Calculated properties

vdW-DF-cx predicts that the (100) surface of ZrIrAs (Imm2) (4.1 Å film) has a density of states within about 0.2 eV of the Fermi level of 0.797 states/eV per atom.
HSE06 predicts that neutral Co<sub>Ni</sub> in Co<sub>2</sub>PtNiAl<sub>4</sub> (R-3m, rhombohedral) (pure-element reservoirs, 32-atom supercell) (remark: doubtful: it includes the strain energy of another functional's geometry) has a defect formation energy of 0.72 eV.